Computed values

We ran transition-state theory on ωB97M-V//r²SCAN+rVV10 on the reaction [C2H3O2]* + Mo(cht)(CO)3 → [C2H3O2]Mo(cht)(CO)2* + CO (Mo(cht)(CO)3 = tricarbonyl(cycloheptatriene)molybdenum) at a full inhibitor layer of acetic acid (bound by AcOH + OH* → C2H3O2* + H2O; 3.4 per nm²), less one molecule per cell, on amorphous SiO2 with 4.1 OH per nm² (1.45 nm² cell, gas at 10 Pa) (remark: not checked against measurements; an unconfirmed saddle; one patch of a glass that a learned potential made; the slab has a lower form; with estimated vibrations) and found that its Arrhenius E_a of the reaction from the adsorbed state at 250 °C is 1.59 eV, its decadic logarithm of the rate coefficient in s⁻¹ for reaction out of the adsorbed state at 250 °C is -2.2, its log10 of the backward rate constant (s⁻¹) at 250 °C is 7.7 and its log10 γ (γ = reaction probability per collision) at 250 °C is -13.2.